DFT results

At the DFT (r2SCAN) level, Nb3CoNi2Si3 [#156] (+1% biaxial strain in the (0001) plane, other dimensions held) shows a nearest-neighbor distance averaged over all atoms of 2.387 Å, a minimum distance from Co to its nearest neighbors of 2.347 Å and a distance from Co to its farthest first-shell neighbor of 2.484 Å.

According to DFT (r2SCAN), Sc3BN4 [#187] has a nearest-neighbor distance averaged over all atoms of 1.835 Å, a cell length a of 3.751 Å and a mean distance between the Sc site and its first-shell neighbors of 2.137 Å.

According to DFT (r2SCAN), Ga6As5Sb [#156] (on the lattice of Al6As5Sb) has a nearest-neighbor distance averaged over all atoms of 2.471 Å and a mean Ga-site bond distance (CN = 4) of 2.496 Å.

According to HSE06+D3, ordered Al0.5Ga0.5Se [#8] (on the lattice of AlGaTe2) has a nearest-neighbor distance averaged over all atoms of 2.495 Å and a mean Se-site bond distance (CN = 3) of 2.557 Å.

At the DFT (r2SCAN) level, Sn4Ge4SeSTe6 [#2] (+2.4% biaxial strain in the (001) plane, other dimensions held) shows a nearest-neighbor distance averaged over all atoms of 2.899 Å, a minimum distance from S to its nearest neighbors of 2.874 Å and a distance from S to its farthest first-shell neighbor of 3.204 Å.

According to hybrid DFT (HSE06), Ga3Al3Sb2PAs3 [#8] (+3% uniaxial strain along [100], other dimensions held) has a nearest-neighbor distance averaged over all atoms of 2.476 Å, a minimum distance from P to its nearest neighbors of 2.380 Å and a distance from P to its farthest first-shell neighbor of 2.447 Å.

According to rVV10, C4H4I2ZnN2 [#15] (on the lattice of C4H4I2HgN2) has a nearest-neighbor distance averaged over all atoms of 1.485 Å and a mean Zn-site bond distance (CN = 4) of 2.561 Å.

At the DFT (r2SCAN) level, orthorhombic-I HfO2 [Pbca] (+1.5% shear strain between [001] and [010]) shows a nearest-neighbor distance averaged over all atoms of 2.068 Å, a minimum distance from Hf to its nearest neighbors of 2.029 Å and a distance from Hf to its farthest first-shell neighbor of 2.209 Å.

According to hybrid DFT (HSE06), Cd2Zn3STe4 [R3m] (+4.5% shear strain between [1-100] and [11-20]) has a nearest-neighbor distance averaged over all atoms of 2.592 Å, a minimum distance from Te to its nearest neighbors of 2.634 Å and a distance from Te to its farthest first-shell neighbor of 2.810 Å.

According to HSE06+D3, ZnIn2Se4 [R3m] (+3% biaxial strain in the (0001) plane, other dimensions held) has a nearest-neighbor distance averaged over all atoms of 2.591 Å, a minimum distance from Se to its nearest neighbors of 2.464 Å and a distance from Se to its farthest first-shell neighbor of 2.871 Å.

According to DFT (r2SCAN), NiAg4 [#71] (on the lattice of AuAg4) has a nearest-neighbor distance averaged over all atoms of 2.782 Å and a mean Ni-site bond distance (CN = 12) of 2.862 Å.

According to DFT (PBEsol), HgPbSe2 [#115] (on the lattice of CdHgSe2) has a nearest-neighbor distance averaged over all atoms of 2.626 Å and a mean Pb-site bond distance (CN = 4) of 2.768 Å.

According to r2SCAN+rVV10, Al3B3N4As2 [#156] (-1.5% biaxial strain in the (0001) plane, other dimensions held) has a nearest-neighbor distance averaged over all atoms of 1.756 Å, a minimum distance from As to its nearest neighbors of 1.939 Å and a distance from As to its farthest first-shell neighbor of 2.015 Å.

At the DFT (r2SCAN) level, MoPt2 [#71] (+2% biaxial strain in the (010) plane, other dimensions held) shows a nearest-neighbor distance averaged over all atoms of 2.765 Å, a minimum distance from Mo to its nearest neighbors of 2.790 Å and a distance from Mo to its farthest first-shell neighbor of 2.860 Å.

According to DFT (r2SCAN), SrCoNi4 [P-6m2] (on the lattice of SrPtNi4) has a nearest-neighbor distance averaged over all atoms of 2.572 Å and a mean Co-site bond distance (CN = 6) of 2.493 Å.

According to hybrid DFT (HSE06), Pb5HgSe6 [#12] (+1.5% biaxial strain in the (001) plane, other dimensions held) has a nearest-neighbor distance averaged over all atoms of 2.964 Å, a minimum distance from Pb to its nearest neighbors of 2.983 Å and a distance from Pb to its farthest first-shell neighbor of 3.293 Å.